Computed values

With PBE, we obtain for monoclinic GaAl<sub>3</sub>P<sub>2</sub>As<sub>2</sub> (Pm) a shortest distance from P to its first shell of neighbours of 2.381 Å and a longest distance from P to its first shell of neighbours of 2.410 Å. With PBE, we obtain for monoclinic Ta<sub>2</sub>VMoP<sub>4</sub> (tantalum vanadium molybdenum phosphide) (Pm) a shortest distance from P to its first shell of neighbours of 2.413 Å and a longest distance from P to its first shell of neighbours of 2.969 Å. Calculations on monoclinic Na<sub>4</sub>AuCuP<sub>2</sub> (sodium gold copper phosphide) (C2/m) with PBE yield a shortest distance from P to its first shell of neighbours of 2.253 Å and a longest distance from P to its first shell of neighbours of 2.413 Å. With PBE, we obtain for monoclinic V<sub>5</sub>P<sub>4</sub>Br<sub>4</sub> (Cm) a shortest distance from P to its first shell of neighbours of 2.265 Å and a longest distance from P to its first shell of neighbours of 2.618 Å. Calculations on monoclinic Ga<sub>4</sub>PAsSb<sub>2</sub> (Cm) with PBE yield a shortest distance from P to its first shell of neighbours of 2.404 Å and a longest distance from P to its first shell of neighbours of 2.472 Å. Calculations on monoclinic Ga<sub>5</sub>P<sub>2</sub>As<sub>2</sub>Sb (Cm) with PBEsol yield a shortest distance from P to its first shell of neighbours of 2.350 Å and a longest distance from P to its first shell of neighbours of 2.396 Å. With PBEsol, we obtain for monoclinic CdMnPI (Cm) a shortest distance from P to its first shell of neighbours of 2.330 Å and a longest distance from P to its first shell of neighbours of 2.627 Å. With PBE, we obtain for monoclinic Sc<sub>5</sub>N<sub>4</sub>P (C2/m) a shortest distance from P to its first shell of neighbours of 2.547 Å and a longest distance from P to its first shell of neighbours of 2.560 Å. With PBE, we obtain for monoclinic Sb<sub>2</sub>AsPO<sub>10</sub> (C2) a shortest distance from P to its first shell of neighbours of 1.553 Å and a longest distance from P to its first shell of neighbours of 1.560 Å. Calculations on AlSbP2Br2 (P2/m) with PBEsol yield a shortest distance from P to its first shell of neighbours of 2.117 Å and a longest distance from P to its first shell of neighbours of 2.117 Å. With PBE, we obtain for AlGa5P6 (Cm) a shortest distance from P to its first shell of neighbours of 2.379 Å and a longest distance from P to its first shell of neighbours of 2.386 Å. With r²SCAN, we obtain for Ta2Nb2AsP3 (C2) a shortest distance from P to its first shell of neighbours of 2.525 Å and a longest distance from P to its first shell of neighbours of 2.569 Å.